| crystal | case | method | net Bader charge on the adsorbate [e] | work function change on adsorption [eV] | highest harmonic wavenumber of the adsorbate [cm-1] |
|---|---|---|---|---|---|
| Ni(PF3)4 adsorbed on Al/Ni-terminated NiAl(110) precovered with 1.8 PF3 per nm² | 1.64 nm² cell | rev-vdW-DF2 | -0.10 | -0.11 | 896 |